gaseous InH3(py), name: trihydrido(pyridine)indium
functional: r²SCAN-D4//ωB97X-D3(BJ)
remark: not checked against measurements
VIE: 8.90 eV
AIE (cation is a loosely bound fragment complex): 7.29 eV
VEA: 0.26 eV
AEA: 0.70 eV
first VDE of the corresponding monoanion: 0.92 eV

gaseous Hf(OEt)2, name: diethoxohafnium
functional: PBE0-D3(BJ)//ωB97X-D3(BJ)
remark: not checked against measurements
VIE: 6.28 eV
adiabatic ionisation potential (AIP): 5.91 eV
AEA: 0.22 eV
first VDE of the corresponding monoanion: 0.51 eV

gaseous AlMe2I, name: iododimethylaluminium
functional: ωB97M-V//ωB97X-D3(BJ)
VIE: 9.38 eV
adiabatic ionisation potential (AIP): 8.99 eV

gaseous HfF4(CO), name: carbonyltetrafluorohafnium
functional: B2GP-PLYP-D3(BJ)//ωB97X-D3(BJ)
remark: not checked against measurements
VIE: 14.10 eV
AEA: 1.11 eV
first VDE of the corresponding monoanion: 2.38 eV

gaseous SnH(SiH3), name: hydrido(silyl)tin
functional: B2GP-PLYP-D3(BJ)//ωB97X-D3(BJ)
remark: not checked against measurements
VIE: 8.37 eV
IE_ad (rearranged cation structure): 7.29 eV
VEA: 1.42 eV
AEA: 1.52 eV
first VDE of the corresponding monoanion: 1.58 eV

gaseous AlClBr2, name: dibromochloroaluminium
functional: PBE0-D3(BJ)//ωB97X-D3(BJ)
VIE: 10.65 eV
adiabatic ionisation potential (AIP): 10.36 eV

gaseous AsH(OMe), name: hydrido(methoxo)arsenic
functional: B2GP-PLYP-D3(BJ)//ωB97X-D3(BJ)
remark: not checked against measurements
VIE: 8.06 eV
adiabatic ionisation potential (AIP): 7.87 eV
VEA: 0.67 eV
AEA: 0.94 eV
first VDE of the corresponding monoanion: 1.12 eV

gaseous AlCl(OMe), name: chloro(methoxo)aluminium
functional: CCSD(T)//ωB97X-D3(BJ)
remark: not checked against measurements
VIE: 8.58 eV
adiabatic ionisation potential (AIP): 7.31 eV
VEA: 1.50 eV
AEA: 1.97 eV
first VDE of the corresponding monoanion: 2.47 eV

gaseous Zr(OtBu)2, name: bis(tert-butoxo)zirconium
functional: ωB97M-V//ωB97X-D3(BJ)
remark: not checked against measurements; spin-contaminated
VIE: 5.72 eV
adiabatic ionisation potential (AIP): 5.53 eV
VEA: 0.24 eV
AEA: 0.68 eV

gaseous AlO(OH), name: hydroxooxoaluminium
functional: PBE0-D3(BJ)//ωB97X-D3(BJ)
remark: not checked against measurements
VIE: 9.84 eV
adiabatic ionisation potential (AIP): 9.56 eV
VEA: 0.85 eV
AEA: 1.34 eV
first VDE of the corresponding monoanion: 2.19 eV

gaseous CoCl2, name: cobalt dichloride
functional: r²SCAN-D4//ωB97X-D3(BJ)
remark: not checked against measurements
VIE: 10.01 eV
adiabatic ionisation potential (AIP): 9.96 eV
VEA: 2.51 eV
AEA: 2.52 eV

gaseous MoOCl(NEt2), name: chloro(diethylamido)oxomolybdenum
functional: r²SCAN-D4//ωB97X-D3(BJ)
remark: not checked against measurements; a ground state's spin is unsure
VIE: 7.56 eV
adiabatic ionisation potential (AIP): 7.02 eV
VEA: 0.86 eV
AEA: 1.15 eV

gaseous BEt3, name: triethylborane
functional: r²SCAN-D4//ωB97X-D3(BJ)
remark: this method's mean absolute error is over its lab check's limit
VIE: 9.42 eV

gaseous InHCl, name: chlorohydridoindium
functional: CCSD(T)//ωB97X-D3(BJ)
remark: not checked against measurements
VIE: 8.39 eV
adiabatic ionisation potential (AIP): 7.39 eV
VEA: 1.76 eV
AEA: 2.23 eV
first VDE of the corresponding monoanion: 2.53 eV

gaseous SnO2, name: tin dioxide
functional: PBE0-D3(BJ)//ωB97X-D3(BJ)
remark: not checked against measurements
VIE: 10.78 eV
adiabatic ionisation potential (AIP): 10.68 eV
VEA: 1.30 eV
AEA: 2.34 eV
first VDE of the corresponding monoanion: 3.07 eV

gaseous BH(NEtMe), name: (ethylmethylamido)hydridoboron
functional: r²SCAN-D4//ωB97X-D3(BJ)
remark: not checked against measurements
VIE: 7.61 eV
adiabatic ionisation potential (AIP): 6.37 eV

gaseous WCl5(OH), name: pentachloro(hydroxo)tungsten
functional: ωB97M-V//ωB97X-D3(BJ)
remark: not checked against measurements
VIE: 11.04 eV
adiabatic ionisation potential (AIP): 9.90 eV

gaseous PtF2, name: platinum difluoride
functional: B2GP-PLYP-D3(BJ)//ωB97X-D3(BJ)
remark: not checked against measurements
VIE: 11.50 eV
adiabatic ionisation potential (AIP): 11.42 eV
VEA: 3.04 eV
AEA: 3.24 eV
first VDE of the corresponding monoanion: 3.49 eV

gaseous ZrCl(OMe)3, name: chlorotrimethoxozirconium
functional: ωB97M-V//ωB97X-D3(BJ)
remark: not checked against measurements
VIE: 10.21 eV
adiabatic ionisation potential (AIP): 9.46 eV

gaseous IrCp(SMe2), name: (cyclopentadienyl)(dimethyl sulfide)iridium
functional: B2GP-PLYP-D3(BJ)//ωB97X-D3(BJ)
remark: not checked against measurements; a ground state's spin is unsure
VIE: 6.22 eV
adiabatic ionisation potential (AIP): 5.95 eV
VEA: 0.06 eV
AEA: 0.71 eV

gaseous CCl2BrI, name: bromodichloroiodomethane
functional: B2GP-PLYP-D3(BJ)//ωB97X-D3(BJ)
VIE: 9.68 eV

gaseous BrF4, name: bromine tetrafluoride
functional: CCSD(T)//ωB97X-D3(BJ)
remark: not checked against measurements
VIE: 12.13 eV
adiabatic ionisation potential (AIP): 10.67 eV
VEA: 4.04 eV
AEA: 5.39 eV
first VDE of the corresponding monoanion: 5.99 eV

gaseous WHCl4, name: tetrachlorohydridotungsten
functional: CCSD(T)//ωB97X-D3(BJ)
remark: not checked against measurements
VIE: 8.31 eV
adiabatic ionisation potential (AIP): 8.16 eV
VEA: 2.47 eV
AEA: 3.15 eV
first VDE of the corresponding monoanion: 3.58 eV

gaseous HfCl4(py), name: tetrachloro(pyridine)hafnium
functional: r²SCAN-D4//ωB97X-D3(BJ)
remark: not checked against measurements
VIE: 9.64 eV
adiabatic ionisation potential (AIP): 9.28 eV
VEA: 1.11 eV
AEA: 1.61 eV
first VDE of the corresponding monoanion: 2.27 eV